r2SCAN+SOC predicts that a Pd-for-Au substitution in AuGe2Zr (P4/mmm) (on 1 of 8 sublattice sites) (remark: doubtful: it includes the strain energy of another functional's geometry) has a substitution energy of -0.8 eV. AM05 gives In substituting for Hg in Ag2HgSnS2Te2 (C2) (1 in 4) (remark: doubtful: it includes the strain energy of another functional's geometry) a substitution energy of -0.3 eV. DFT (PBEsol) predicts that Bi substituting for Pb (next to 3 S and 3 Se) in Pb4S2SeTe (R-3m) (1 in 16) has a substitution energy of 0.8 eV. HSE06 hybrid DFT predicts that a Fe-for-Si substitution in orthorhombic N2SiZn (Pna21) (on 1 of 8 sublattice sites) has a substitution energy of 5.0 eV.